rev-vdW-DF2 gives the band of the symmetric stretch of H bonded to Ru and Si (mixed with the antisymmetric stretch of H bonded to Ru and Si; one mode per cell) at the reacting site after the step Si-H* + Ru(EtCp)(dmpd) → Si-Ru(EtCp)* + Hdmpd (dmpd = 2,4-dimethylpentadienyl) on H–Si(100)(2×1) with one Si–H bond per dimer atom (slab model with a cell area of 1.2 nm²) (remark: the product may have lower forms) an ω$_{harm}$ of 1579 cm^-1.